{"formula": "CoNi3Si4", "sg": "Pm", "case": "+2% biaxial strain in the (100) plane", "xc": "PET-MAD-S 1.6 (machine-learned potential)", "V/N [Å³/atom]": 12.1}